{"formula": "Cu2Ga2STe3", "sg": "C2", "xc": "HSE06", "theoretical widest gap near the Fermi level [eV]": 1.460, "theoretical gap between filled and empty levels [eV]": 1.460}
{"formula": "Ga5AlN5P", "sg": "Cm", "case": "C_N (site 4 of 5), 20% C", "xc": "r2SCAN", "remark": "doubtful", "theoretical widest gap near the Fermi level [eV]": 0.667}
{"formula": "Zn2STe", "sg": "Cm", "experimental value": "ZnS0.5Te0.5 (alloy): band gap 2.36 eV", "xc": "B3LYP", "theoretical widest gap near the Fermi level [eV]": 1.484, "theoretical gap between filled and empty levels [eV]": 1.484}
{"formula": "wurtzite boron phosphide", "experimental value": "BP (F-43m): band gap 2.1 eV", "xc": "HSE06", "theoretical widest gap near the Fermi level [eV]": 1.667, "theoretical gap between filled and empty levels [eV]": 1.667}
{"formula": "ZnPS3", "case": "Cd_Zn in a sheet, 1 in 6", "xc": "HSEsol", "theoretical widest gap near the Fermi level [eV]": 3.732, "theoretical gap between filled and empty levels [eV]": 3.732}
{"formula": "MgCdZnS3", "sg": "C2", "case": "Ga_Cd, 1 in 5", "xc": "PBEsol", "remark": "doubtful: it relaxed to a cell whose proportions differ from the given one's by over 8%", "theoretical widest gap near the Fermi level [eV]": 1.794, "theoretical gap between filled and empty levels [eV]": 0.000}
{"formula": "Na4MoN2O2", "sg": "P-1", "case": "neutral Mo vacancy, 36-atom cell", "xc": "r2SCANh", "theoretical widest gap near the Fermi level [eV]": 2.573, "theoretical gap between filled and empty levels [eV]": 2.573}
{"formula": "In2AlPAs2", "sg": "P3m1", "case": "Hg_Al (next to 1 As and 3 P), 1 in 8", "xc": "PBEsol", "theoretical widest gap near the Fermi level [eV]": 0.319, "theoretical gap between filled and empty levels [eV]": 0.000}
{"formula": "Bi4Ta2O11", "sg": "P-1", "xc": "SCAN+rVV10", "theoretical widest gap near the Fermi level [eV]": 3.128, "theoretical gap between filled and empty levels [eV]": 3.128}
{"formula": "Al2B3N5", "sg": "I-4m2", "case": "Si substituting for B (site 2 of 2), 16.7% Si", "xc": "r2SCAN", "theoretical widest gap near the Fermi level [eV]": 3.142, "theoretical gap between filled and empty levels [eV]": 0.000}
{"formula": "NbMo2Se6", "case": "neutral Se vacancy (next to 3 Mo) in a sheet, 27-atom cell", "xc": "HSE06+SOC", "remark": "doubtful", "theoretical widest gap near the Fermi level [eV]": 0.510, "theoretical gap between filled and empty levels [eV]": 0.510}
{"formula": "orthorhombic SrSnO3", "sg": "Pnma", "experimental value": "optical gap 4.06 eV (perovskite)", "xc": "TASK", "theoretical widest gap near the Fermi level [eV]": 3.353, "theoretical gap between filled and empty levels [eV]": 3.353}